First-principles data

| Formula | Symmetry | Case | Functional | Remark | Result | expt. |
|---|---|---|---|---|---|---|
| YSc4In3N8 | Pm | +1% biaxial strain in the (001) plane | MACE-MPA-0 (machine-learned potential) | - | energy difference ΔE with respect to the unstrained lattice 2.905 meV atom⁻¹; average in-plane stress (tensile positive) 3.680 GPa | - |
| wurtzite boron nitride | - | [0001] axis strained uniaxially by +1% | PBE+D3(BJ) | - | low-frequency dielectric constant 6.9 | unstrained BN (phase not stated): static permittivity = 7.1 |
| tetragonal LaPbAlTiO₆ | P4₂/mmc | -2% (001) biaxial strain | DFT (r2SCAN) | - | volume per atom 11.3 A^3/atom | - |
| orthorhombic Ga₄As₃Sb | Pmm2 | - | DFT (r2SCAN) | - | polycrystalline transverse sound velocity 2.860 km s⁻¹; θD^el 326.1 K | - |
| hcp Al | P63/mmc | +3% shear strain between [1-100] and [11-20] | DFT (PBE) | doubtful: the differences between the cells may be largely numerical noise or rounding | near-Fermi-level density of states (DOS, window half-width ≈ 0.2 eV) 0.418 states/eV per atom; average Fermi velocity 14.92 10⁵ m/s | - |
| Ta5NbN6 | Cm | - | PET-MAD-S 1.6 (machine-learned potential) | - | G_Hill 169.6 GPa; Hill-averaged Young's modulus 421.7 GPa; Voigt-Reuss-Hill Poisson ratio ν_VRH 0.243; polycrystalline P-wave velocity 6.189 km s⁻¹; polycrystalline transverse sound velocity 3.607 km s⁻¹; θD^el 528.0 K | - |
| Eu2OI2 | Ibam | - | PBE+U | - | volume per atom 32.3 A^3/atom | - |
| tetragonal PTO | P4mm | - | DFT (PBEsol) | - | E_f -2.41 eV per atom | formation enthalpy = -286.5 kcal/mol, or -2.485 eV/atom (distorted CaTiO3 type, 298 K) |
| tetragonal MgLa₂O₄ | I4/mmm | under biaxial strain of +1.6% in the (001) plane, other dimensions fixed | DFT (r2SCAN) | - | ⟨dNN⟩ 2.146 Å; shortest bond length from O to its first coordination sphere 1.975 Å; longest O–neighbour distance in the first coordination sphere 2.318 Å | - |
| cubic SnSi₃C₄ | P-43m | - | GFN1-xTB (tight binding) | - | computed minimum direct band gap 2.104 eV | - |
| SnGeSe2 | P4mm | - | DFT (PBE) | - | computed VBM–CBM gap 0.15 eV | - |
| orthorhombic InGaAlN₃ | Imm2 | - | HSE06@PBE | - | computed minimum direct band gap 2.220 eV | - |